1. diamond cubic silicon [Fd-3m], substitutional C atom paired with a substitutional In atom (CSi–InSi), lowest formation energy configuration for each q: DFT-r2SCAN lowest principal elastic dipole moment at charge 0 (positive sign: defect expands the lattice) -13.0 eV, second-largest principal component of the elastic dipole tensor for charge state 0 (positive if the defect expands the lattice) -6.1 eV, maximum eigenvalue of the elastic dipole tensor Pij for q = 0 (positive = expansive) -2.8 eV
2. m-hafnium oxide, C atom occupying an O lattice site (CO), lowest formation energy configuration for each q: DFT-HSE06 (remark: the supercell may bias an open shell's anisotropy; not checked against measurements) lowest eigenvalue of the elastic dipole tensor in charge state +1, with the Fermi level at the VBM (positive for lattice expansion) -0.3 eV, intermediate principal component of the defect elastic dipole in charge state +1, Fermi energy at the valence-band maximum, positive for a defect that expands the host 2.6 eV, maximum eigenvalue of the elastic dipole tensor Pij for q = +1 and EF = E_VBM (positive = expansive) 10.0 eV
3. InGaZnO4 (IGZO) [P2/m], Cr atom occupying a Ga lattice site (CrGa), no cation disorder, lowest-energy defect geometry at each charge: DFT-HSE06 (remark: the supercell may bias an open shell's anisotropy; not checked against measurements) lowest eigenvalue of the elastic dipole tensor in charge state +1, with the Fermi level at the VBM (positive for lattice expansion) -2.2 eV, intermediate principal component of the defect elastic dipole in charge state +1, Fermi energy at the valence-band maximum, positive for a defect that expands the host -0.4 eV, maximum eigenvalue of the elastic dipole tensor Pij for q = +1 and EF = E_VBM (positive = expansive) 2.7 eV
4. 4H-silicon carbide, O atom occupying a C lattice site paired with a Si vacancy (OC–VSi), lowest formation energy configuration for each q: DD-r2SCAN (remark: not checked against measurements) lowest eigenvalue of the elastic dipole tensor in charge state +1, with the Fermi level at the VBM (positive for lattice expansion) -5.0 eV, intermediate principal component of the defect elastic dipole in charge state +1, Fermi energy at the valence-band maximum, positive for a defect that expands the host -1.6 eV, maximum eigenvalue of the elastic dipole tensor Pij for q = +1 and EF = E_VBM (positive = expansive) 8.7 eV
5. c-indium oxide, Pd atom occupying an In lattice site (PdIn), lowest formation energy configuration for each q: DFT-HSE06 (remark: the supercell may bias an open shell's anisotropy; not checked against measurements) lowest principal elastic dipole moment at charge 0 (positive sign: defect expands the lattice) -6.8 eV, second-largest principal component of the elastic dipole tensor for charge state 0 (positive if the defect expands the lattice) -3.9 eV, maximum eigenvalue of the elastic dipole tensor Pij for q = 0 (positive = expansive) -1.2 eV
6. wurtzite aluminum nitride [P63mc], Y atom occupying an Al lattice site paired with the H interstitial (Y_Al–H_i), lowest formation energy configuration for each q: DD-r2SCAN (remark: not checked against measurements) lowest eigenvalue of the elastic dipole tensor in charge state +1, with the Fermi level at the VBM (positive for lattice expansion) 17.6 eV, intermediate principal component of the defect elastic dipole in charge state +1, Fermi energy at the valence-band maximum, positive for a defect that expands the host 18.2 eV, maximum eigenvalue of the elastic dipole tensor Pij for q = +1 and EF = E_VBM (positive = expansive) 21.8 eV
7. monoclinic zirconia, Cl atom occupying an O lattice site paired with a N atom occupying an O lattice site (ClO–NO), lowest formation energy configuration for each q: DFT-r2SCAN (remark: not checked against measurements) lowest principal elastic dipole moment at charge 0 (positive sign: defect expands the lattice) -0.4 eV, second-largest principal component of the elastic dipole tensor for charge state 0 (positive if the defect expands the lattice) 7.4 eV, maximum eigenvalue of the elastic dipole tensor Pij for q = 0 (positive = expansive) 22.1 eV
8. Si2N2O [Cmc21], Sn on Si's site, in its lowest form at each charge: DD-r2SCAN (remark: a doubtful state; not checked against measurements) lowest eigenvalue of the elastic dipole tensor in charge state -2, with the Fermi level at the VBM (positive for lattice expansion) 9.4 eV, intermediate principal component of the defect elastic dipole in charge state -2, Fermi energy at the valence-band maximum, positive for a defect that expands the host 17.8 eV, maximum eigenvalue of the elastic dipole tensor Pij for q = -2 and EF = E_VBM (positive = expansive) 23.0 eV
9. fcc iridium [Fm-3m], Ag–vacancy pair (AgIr–VIr), minimum-energy geometry along the jump path: DFT-r2SCAN (remark: the same calculation in PBEsol missed its lab check) lowest eigenvalue of the elastic dipole tensor (positive for lattice expansion) -8.4 eV, intermediate principal elastic dipole component (sign convention: positive = expansive) -6.4 eV, largest eigenvalue of the defect force-dipole tensor (positive when the defect expands the lattice) -5.2 eV
10. alpha-alumina [R-3c], Mg atom occupying an Al lattice site (MgAl), lowest formation energy configuration for each q: DD-r2SCAN (remark: the supercell may bias an open shell's anisotropy; not checked against measurements) lowest principal elastic dipole moment at charge 0 (positive sign: defect expands the lattice) 5.8 eV, second-largest principal component of the elastic dipole tensor for charge state 0 (positive if the defect expands the lattice) 10.9 eV, maximum eigenvalue of the elastic dipole tensor Pij for q = 0 (positive = expansive) 11.5 eV
11. ordered Hf0.5Zr0.5O2 [Pc], Li interstitial (Li_i), chemically ordered alloy, most stable configuration on the diffusion path: DFT-PBEsol (remark: a rival form or path lies close; not checked against measurements) lowest eigenvalue of the elastic dipole tensor in charge state +1, with the Fermi level at the VBM (positive for lattice expansion) 3.0 eV, intermediate principal component of the defect elastic dipole in charge state +1, Fermi energy at the valence-band maximum, positive for a defect that expands the host 4.2 eV, maximum eigenvalue of the elastic dipole tensor Pij for q = +1 and EF = E_VBM (positive = expansive) 10.7 eV
12. alpha-quartz germanium dioxide [P3121], Cl atom occupying an O lattice site paired with an O vacancy (ClO–VO), minimum-energy geometry along the jump path: DFT-PBEsol (remark: a rival form or path lies close; not checked against measurements) lowest eigenvalue of the elastic dipole tensor in charge state +1, with the Fermi level at the VBM (positive for lattice expansion) -2.9 eV, intermediate principal component of the defect elastic dipole in charge state +1, Fermi energy at the valence-band maximum, positive for a defect that expands the host 0.3 eV, maximum eigenvalue of the elastic dipole tensor Pij for q = +1 and EF = E_VBM (positive = expansive) 3.2 eV
13. beta-silicon nitride, Ti atom occupying a Si lattice site (TiSi), lowest formation energy configuration for each q: DFT-r2SCAN (remark: not checked against measurements) lowest principal elastic dipole moment at charge 0 (positive sign: defect expands the lattice) 7.9 eV, second-largest principal component of the elastic dipole tensor for charge state 0 (positive if the defect expands the lattice) 12.0 eV, maximum eigenvalue of the elastic dipole tensor Pij for q = 0 (positive = expansive) 14.5 eV
14. cubic yttrium oxide [Ia-3], Cl atom occupying an O lattice site (ClO), lowest formation energy configuration for each q: DFT-HSE06 (remark: the supercell may bias an open shell's anisotropy; not checked against measurements) lowest principal elastic dipole moment at charge 0 (positive sign: defect expands the lattice) 8.2 eV, second-largest principal component of the elastic dipole tensor for charge state 0 (positive if the defect expands the lattice) 11.5 eV, maximum eigenvalue of the elastic dipole tensor Pij for q = 0 (positive = expansive) 19.4 eV
15. CuAu-I ordered In0.5Ga0.5As, arsenic–gallium divacancy (VAs–VGa), chemically ordered alloy, most stable configuration at every charge state: DFT-r2SCAN (remark: not checked against measurements) lowest principal elastic dipole moment at charge 0 (positive sign: defect expands the lattice) -1.5 eV, second-largest principal component of the elastic dipole tensor for charge state 0 (positive if the defect expands the lattice) -0.4 eV, maximum eigenvalue of the elastic dipole tensor Pij for q = 0 (positive = expansive) 4.1 eV
16. rhombohedral LaAlO3 [R-3c], interstitial F, in the lowest form on its migration path: DFT-r2SCAN (remark: rough, as the host's stress is far from linear; a rival form or path lies close; depends on the cell's size; not checked against measurements) lowest eigenvalue of the elastic dipole tensor in charge state -1, with the Fermi level at the VBM (positive for lattice expansion) 7.2 eV, intermediate principal component of the defect elastic dipole in charge state -1, Fermi energy at the valence-band maximum, positive for a defect that expands the host 8.6 eV, maximum eigenvalue of the elastic dipole tensor Pij for q = -1 and EF = E_VBM (positive = expansive) 37.4 eV
17. cubic diamond (carbon), divacancy (V2) (VC–VC), lowest formation energy configuration for each q: DFT-HSE06 (remark: the spin is unsure) lowest principal elastic dipole moment at charge 0 (positive sign: defect expands the lattice) -13.8 eV, second-largest principal component of the elastic dipole tensor for charge state 0 (positive if the defect expands the lattice) 2.9 eV, maximum eigenvalue of the elastic dipole tensor Pij for q = 0 (positive = expansive) 9.9 eV
18. diamond-cubic Ge [Fd-3m], interstitial Br, in the lowest form on its migration path: DFT-PBEsol (remark: the same calculation in r2SCAN missed its lab check) lowest eigenvalue of the elastic dipole tensor in charge state +1, with the Fermi level at the VBM (positive for lattice expansion) 6.0 eV, intermediate principal component of the defect elastic dipole in charge state +1, Fermi energy at the valence-band maximum, positive for a defect that expands the host 7.9 eV, maximum eigenvalue of the elastic dipole tensor Pij for q = +1 and EF = E_VBM (positive = expansive) 25.4 eV
19. wurtzite GaN [P63mc], interstitial Mn, in the lowest form on its migration path: DFT-r2SCAN (remark: a rival form or path lies close; the supercell may bias an open shell's anisotropy; not checked against measurements) lowest eigenvalue of the elastic dipole tensor in charge state +2, with the Fermi level at the VBM (positive for lattice expansion) 13.0 eV, intermediate principal component of the defect elastic dipole in charge state +2, Fermi energy at the valence-band maximum, positive for a defect that expands the host 20.7 eV, maximum eigenvalue of the elastic dipole tensor Pij for q = +2 and EF = E_VBM (positive = expansive) 20.7 eV
20. HfSiO4 [I41/amd], Sb on Hf's site, in its lowest form at each charge: DFT-r2SCAN (remark: not checked against measurements) lowest eigenvalue of the elastic dipole tensor in charge state +1, with the Fermi level at the VBM (positive for lattice expansion) -6.7 eV, intermediate principal component of the defect elastic dipole in charge state +1, Fermi energy at the valence-band maximum, positive for a defect that expands the host -6.7 eV, maximum eigenvalue of the elastic dipole tensor Pij for q = +1 and EF = E_VBM (positive = expansive) -3.2 eV
21. theta-TaN [P-6m2], Ge on Ta's site: RPBE (remark: not checked against measurements) lowest eigenvalue of the elastic dipole tensor (positive for lattice expansion) 0.4 eV, intermediate principal elastic dipole component (sign convention: positive = expansive) 0.4 eV, largest eigenvalue of the defect force-dipole tensor (positive when the defect expands the lattice) 8.9 eV
22. ZrSiO4 [I41/amd], interstitial H, in the lowest form on its migration path: DFT-HSE06 (remark: not checked against measurements) lowest eigenvalue of the elastic dipole tensor in charge state +1, with the Fermi level at the VBM (positive for lattice expansion) -0.6 eV, intermediate principal component of the defect elastic dipole in charge state +1, Fermi energy at the valence-band maximum, positive for a defect that expands the host 2.6 eV, maximum eigenvalue of the elastic dipole tensor Pij for q = +1 and EF = E_VBM (positive = expansive) 5.8 eV
23. A-type lanthanum oxide, Zr atom occupying a La lattice site (ZrLa), lowest formation energy configuration for each q: DFT-HSE06 (remark: not checked against measurements) lowest eigenvalue of the elastic dipole tensor in charge state +1, with the Fermi level at the VBM (positive for lattice expansion) -9.9 eV, intermediate principal component of the defect elastic dipole in charge state +1, Fermi energy at the valence-band maximum, positive for a defect that expands the host -8.1 eV, maximum eigenvalue of the elastic dipole tensor Pij for q = +1 and EF = E_VBM (positive = expansive) -3.8 eV
24. anatase titanium dioxide [I41/amd], Sc atom occupying a Ti lattice site (ScTi), lowest formation energy configuration for each q: DFT-HSE06 (remark: not checked against measurements) lowest eigenvalue of the elastic dipole tensor in charge state -1, with the Fermi level at the VBM (positive for lattice expansion) 6.7 eV, intermediate principal component of the defect elastic dipole in charge state -1, Fermi energy at the valence-band maximum, positive for a defect that expands the host 10.5 eV, maximum eigenvalue of the elastic dipole tensor Pij for q = -1 and EF = E_VBM (positive = expansive) 10.5 eV